PBE gives TiV2NbO8 (Cmmm) a lattice constant a of 6.579 angstrom, a b of 6.616 angstrom, a cell length c of 5.934 angstrom, a mass per unit volume of 4.766 g cm⁻³ and an average distance from each atom to its closest neighbor of 1.961 angstrom.
PBEsol predicts that NaAuRe2O8 (I-4) has a lattice constant a of 5.398 angstrom, a cell length c of 11.28 angstrom, a mass per unit volume of 7.281 g cm⁻³, an average distance from each atom to its closest neighbor of 1.860 angstrom, a distance from sodium to the closest atom in its first coordination shell of 2.452 angstrom and a longest Na bond length in the first coordination shell of 2.652 angstrom.